Within DFT-r2SCAN, VMn6C3 in P6_3mc, #186 is found to have a mass per unit volume of 6.95 g/cc, an E_hull (compound itself excluded from the hull) of 148 meV per atom, a cohesive energy of the solid of 4.72 eV per atom and a Fermi-level density of states of 0.45 per eV per atom.
Within r2SCAN+rVV10, CoGeNS2 in Pmm2, #25 is found to have a mass per unit volume of 4.56 g/cc, an E_hull (compound itself excluded from the hull) of 146 meV per atom, a cohesive energy of the solid of 4.27 eV per atom and a Fermi-level density of states of 0.25 per eV per atom.